formula & case & functional & remark & electron barrier Φe at the interface with positive bound polarization charge [eV] \\
\hline
ferroelectric o-phase (Pca21) Hf0.5Zr0.5O2 (001) layer between two grounded Ti-terminated TiN (111) contacts & 8 cation planes thick, ordered alloy, at -1% biaxial strain, rock-salt TiN strained to fit the film, abrupt single-domain model, polarization counted from cubic fluorite & PBEsol on r2SCAN+rVV10 geometries & the same calculation in HSE06 missed its lab check & 0.87 \\